B on Si's site next to interstitial H in Si2N2O (Cmc21) (charge +1, spin 1/2, about C1 symmetry, nucleus: B with 1 O at 1.43 Å and 3 N at 1.52 to 1.70 Å, part of the defect, 1.64 Å from the atom with the most spin) was studied in r2SCAN on HSE06 geometries (remark: in a test radical the isotropic part was over 25% off the all-electron value), where its isotropic hyperfine parameter a for ¹¹B equals -16.9 MHz and its ¹¹B anisotropic hyperfine constant b (A∥ = a + 2b) equals 1.45 MHz.
Within PBEsol on HSE06 geometries, a native N interstitial in c-BN (charge 0, spin 1/2, about D2 symmetry, nucleus: B with 4 N at 1.56 to 1.59 Å, 2.84 Å from the atom with the most spin, mean of 4 alike) is found to have an isotropic hyperfine parameter a for ¹¹B of 0.96 MHz, a ¹¹B anisotropic hyperfine constant b (A∥ = a + 2b) of 0.79 MHz, a ¹¹B nuclear quadrupole coupling eQV_zz/h of -0.10 MHz and a site spin magnetisation (Voronoi-cell integration) of 0.000 electrons.
A complex of a N atom occupying a C lattice site and a B atom occupying a C lattice site in 4H-SiC (4H polytype, charge +1, spin 1/2, on the hexagonal site of C and the quasi-cubic site of C, about C1 symmetry, nucleus: B with 4 Si at 1.92 to 2.00 Å, part of the defect and with the most spin) was studied in DD-PBE0 on HSE06 geometries, where its isotropic hyperfine parameter a for ¹¹B equals 8.14 MHz, its ¹¹B anisotropic hyperfine constant b (A∥ = a + 2b) equals 21.2 MHz, its ¹¹B nuclear quadrupole coupling eQV_zz/h equals 1.81 MHz and its site spin magnetisation (Voronoi-cell integration) equals 0.298 electrons.
A complex of a vacant Al site and a B atom occupying an Al lattice site in 2H-AlN (charge -2, spin 1/2, about C1 symmetry, nucleus: B with 4 N at 1.59 to 1.68 Å, part of the defect, 1.59 Å from the atom with the most spin) was studied in PBEsol on HSE06 geometries, where its isotropic hyperfine parameter a for ¹¹B equals -16.4 MHz, its ¹¹B anisotropic hyperfine constant b (A∥ = a + 2b) equals 2.09 MHz, its ¹¹B nuclear quadrupole coupling eQV_zz/h equals 0.43 MHz and its site spin magnetisation (Voronoi-cell integration) equals -0.006 electrons.
A complex of a vacant N site and a B atom occupying a Si lattice site in beta-Si3N4 (charge +1, spin 1/2, on the N site with 3 Si at a mean 1.73 Å, about Cs symmetry, nucleus: B with 3 N at 1.47 to 1.50 Å, part of the defect, 3.67 Å from the atom with the most spin) was studied in DD-PBE0 on HSE06 geometries (remark: this charge is never the stable one), where its isotropic hyperfine parameter a for ¹¹B equals -0.02 MHz, its ¹¹B anisotropic hyperfine constant b (A∥ = a + 2b) equals 0.60 MHz, its ¹¹B nuclear quadrupole coupling eQV_zz/h equals 3.41 MHz and its site spin magnetisation (Voronoi-cell integration) equals 0.016 electrons.
A complex of Cr in an interstitial position and a substitutional B impurity in Si-I (charge 0, spin 5/2, about C3v symmetry, nucleus: B with 4 Si at 2.07 to 2.17 Å and 1 Cr at 2.25 Å, part of the defect, 2.25 Å from the atom with the most spin) was studied in r2SCAN on HSE06 geometries (remark: in a test radical the isotropic part was over 25% off the all-electron value), where its isotropic hyperfine parameter a for ¹¹B equals -4.58 MHz and its ¹¹B anisotropic hyperfine constant b (A∥ = a + 2b) equals 0.73 MHz.
B on Si's site next to B on Si's site in α-quartz SiO2 (P3221) (charge -1, spin 1/2, about C1 symmetry, nucleus: B with 4 O at 1.43 to 1.59 Å, part of the defect, 1.59 Å from the atom with the most spin) was studied in hybrid DFT (HSE06) (remark: in a test radical the isotropic part was over 25% off the all-electron value), where its isotropic hyperfine parameter a for ¹¹B equals -15.8 MHz and its ¹¹B anisotropic hyperfine constant b (A∥ = a + 2b) equals 3.27 MHz.
Within hybrid DFT (HSE06), a B atom occupying a Si lattice site in tetragonal HfSiO4 (I41/amd, No. 141) (charge 0, spin 1/2, about Cs symmetry, nucleus: B with 4 O at 1.45 to 1.63 Å, part of the defect, 1.63 Å from the atom with the most spin) (remark: in a test radical the isotropic part was over 25% off the all-electron value) is found to have an isotropic hyperfine parameter a for ¹¹B of -13.4 MHz and a ¹¹B anisotropic hyperfine constant b (A∥ = a + 2b) of 2.85 MHz.